Computed values

Task: estimate the DFT (r2SCAN) result for C on O's site next to C on O's site in HfO2 (space group Pca21) (charge -1, at a 4-fold site of O, C1 symmetry, atom: the other of the defect's two C, with 1 C, 4 Hf and 1 O as neighbours).
Answer: Einstein wavenumber ν̃_E in the stiffest direction with the remaining atoms held fixed 818 1/cm, single-atom vibrational frequency along the axis of intermediate stiffness with all other atoms frozen 701 1/cm and Einstein wavenumber along the softest principal axis (all other atoms fixed) 469 1/cm

Q: What does PBEsol ΔSCF on r2SCAN+rVV10 geometries give for an S atom (bonded to O and Si of the surface) of reacted atomic S (turned into HOS (with OH from the slab, on Si)) on SiO₂(0001) (α-quartz, 9.7 geminal silanols/nm²) (coverage 0.70 × 10¹⁴ cm⁻²) (remark: its lab check passed, but had no case like this; other products may be lower)?
A: The S 2p3/2 core-level binding energy (CLBE, from the surface's pre-adsorption vacuum level, aligned to one measured peak) is 169.51 eV.

Q: What does rev-vdW-DF2 give for the band of the O-H stretch of hydrogen-bonded OH bonded to two Al (the lower in wavenumber of 2 such; one mode per cell) at the reacting site after the step O-SiMe3* + ZnEt2 → O-ZnEt* + SiMe3Et (earlier: SiMe3(NMe2) binds at O-H and loses NMe2 as HNMe2) on hydroxylated α-Al2O3(0001), with 15.3 bridging OH per nm² (1.4 nm² cell) (remark: such values missed their lab check in r2SCAN+rVV10; the product may have lower forms)?
A: The harmonic vibrational frequency is 3332 1/cm.

Task: estimate the PBE0-D3(BJ) on r2SCAN+rVV10 geometries result for the reaction Ga-O + H2O → Ga-OH + H-O of one molecule with one Ga-O bond in InGaZnO₄ glass (minimum encountered when sampling such bonds) (remark: the same calculation in r2SCAN+rVV10 missed its lab check on reaction energies; a learned potential made the glass; the search is unsure in glasses with a metal; the attacked bond doesn't fully break).
Answer: reaction energy ΔE referenced to the isolated molecule and the bare glass, negative if favorable -0.57 eV

Q: What does PBE0-D3(BJ)//ωB97X-D3(BJ) give for the gas-phase reaction Si(CH3)3(OCH3) + SiCl(OSiH3)3 → SiCl(CH3)3 + Si(OCH3)(OSiH3)3 (second reactant: a molecular model of a chloride; surface modeled: silica) (remark: not checked against measurements; part of the path wasn't followed, so the barrier may be higher; a lower saddle may exist)?
A: The enthalpy barrier at 298 K with respect to the free reactants on the singlet potential energy surface is 98.8 kJ/mol.

Task: estimate the DFT (r2SCAN) result for a Ga atom (bonded to 4 O; 3.43 Å from the defect) at an O vacancy holding two H (charge +2; as one H on metal and a hydroxyl; the missing O was bonded to 3 Ga; nearest metals Ga at 1.9 Å, Ga at 2.0 Å, Ga at 2.4 Å, In at 3.3 Å and Ga at 3.3 Å) in amorphous In-Ga oxide (In:Ga = 1:1) (remark: not checked against measurements; a learned potential made the glass; without the cell's charged background, about 0.2 eV higher per unit of positive charge; with the core hole its sign may differ).
Answer: initial-state Ga 1s binding energy relative to the average for gallium in the defect-free film 0.03 eV and defect-induced initial-state shift in the Ga 1s binding energy of the same atom -0.17 eV

Task: estimate the B3LYP-D4/C-PCM with no outer waters result for aqueous-phase [Mo(C₂H₅O₇P₂)(OH)(H₂O)₃]− (octahedral, quartet, ligand bound by 2 phosphoryl O, protonated at alcohol O and phosphoryl O; ligand, in any protonation state: 1-hydroxyethane-1,1-diphosphonate).
Answer: shortest Mo–O(phosphoryl) bond length 2.066 Å, longest Mo–O_phosphoryl bond length 2.088 Å, molybdenum–hydroxide bond length 2.066 Å, shortest Mo–OH2 bond length 2.198 Å and longest Mo–OH2 bond length 2.208 Å

Q: What does optB88-vdW//rev-vdW-DF2 give for the reaction Co(acac)3* → Co(CH3C(O)CHC(CH2)O)(acac)2* + H* on Si-terminated CoSi2(111) precovered with 16.1 Si per nm² (1.49 nm² cell, acac: acetylacetonate) (remark: the same calculation in rev-vdW-DF2 missed its lab check on clean surfaces' barriers)?
A: The forward barrier Ea,fwd, referenced to the adsorbed reactant is 2.05 eV and the apparent activation energy relative to the gas-phase reactant is 0.10 eV.

Q: What does PBEsol + non-self-consistent spin-orbit coupling on rescaled r2SCAN geometries give for a free-standing 0.79 nm thick (001) film of W2N (space group I41/amd) (12 atomic layers, both faces W-terminated and cut 0.14 Å above the next N layer, 300 K, current along the less conductive in-plane <100> axis) (remark: not checked against measurements)?
A: The ballistic Landauer conductance per unit width at μ − EF = -0.2 eV is 5.76 G₀/nm, the ballistic Landauer conductance per unit width at μ − EF = -0.1 eV is 5.53 G₀/nm, the ballistic Landauer conductance per unit width at μ − EF = +0.1 eV is 4.29 G₀/nm and the ballistic Landauer conductance per unit width at μ − EF = +0.2 eV is 4.54 G₀/nm.

Task: estimate the DFT (r2SCAN) result for As vacancy close to the GaAs(110)/HfO₂ interface (at 3.1 Å into GaAs off interface 1, the GaAs (110) upper face bordering HfO₂, with bonds to 4 Ga) (remark: one site in one model; one charge is only metastable; the defect moves or rebonds away from this site; the same calculation in HSE06 missed its lab check).
Answer: -1/-2 trap level above the GaAs valence band edge 1.10 eV

Q: What does DFT (r2SCAN) give for diffusion of the pair of substitutional Cu and a vacancy on Al sites in bulk L12 Al3Sc (remark: not checked against measurements)?
A: The migration energy (Em) is 1.15 eV.

Task: estimate the r2SCAN with semicore states result for a Ga atom (bonded to 5 O at 1.83 to 1.99 Å) in amorphous In-Ga-Zn-O (In:Ga:Zn = 2:3:1) (pristine structure from quench run 5) (remark: such values missed their lab check; a learned potential made the glass).
Answer: gallium-71 quadrupolar coupling C_Q 25.0 MHz